We ran harmonic transition-state theory on RPBE//rev-vdW-DF2 on the reaction CH3OH* → CH3* + OH* on Ru(0001) precovered with 5.9 O per nm² (1.02 nm² cell) and found that its log₁₀ of the forward rate constant kf (s⁻¹) at 200 °C is -7.7, its log₁₀ of the forward rate constant kf (s⁻¹) at 300 °C is -4.0, its log₁₀ of the forward rate constant kf (s⁻¹) at 400 °C is -1.4, its log10 kb (s⁻¹ per site, unit coverages) at 300 °C is -1.9 and its log10(sr) at 300 °C, with sr the reactive sticking coefficient without blocking by the layer is -18.5.
We ran r2SCAN on an O atom (bonded to 1 In, 1 Ga and 1 Zn; 1.71 Å from the defect) at an O vacancy holding two H (charge +2; as one H on metal and a hydroxyl; the missing O was bonded to 4 Zn; nearest metals Zn at 1.8 Å, Zn at 2.1 Å, Zn at 2.7 Å, Zn at 2.9 Å and Ga at 3.5 Å) in amorphous In-Ga-Zn oxide (In:Ga:Zn = 1:3:6) (remark: such values missed their lab check; a learned potential made the glass) and found that its C_Q (e²qQ/h) of ¹⁷O is 3.26 MHz and its asymmetry ηQ of the quadrupole coupling tensor is 0.09.